Calculated properties

Crystal, System, Method, Remark, "Electron affinity from the bulk CBM, averaged over both surfaces [eV]"
unsupported (110) slab of rutile GeO2 (space group P42/mnm) containing 4 cation layers, "p(2×1), both faces with 1 O replaced by 2 F apiece, per 36 Å² cell", one-shot HSE06 on r²SCAN+rVV10 orbitals and geometries, not checked against measurements; the k-mesh can miss a band edge, 6.34